Computed values

When Ti2VCN2 in C2/m (-1.5% biaxial strain in the (100) plane) is calculated with DFT (PBE), the density of states within about 0.4 eV of the Fermi level is 0.425 states/eV per atom.
We ran r2SCAN meta-GGA on RuCo2PdSi8 in P4/mmm and found that its density of states within about 0.4 eV of the Fermi level is 0.303 states/eV per atom.
We ran GFN1-xTB (tight binding) on orthorhombic NbW₂MoSe₈ in Imm2 (P = 1.5 GPa) and found that its density of states within about 0.4 eV of the Fermi level is 0.314 states/eV per atom.
When CoNi4Si10 in I4/m is calculated with LAK, the density of states within about 0.4 eV of the Fermi level is 0.180 states/eV per atom.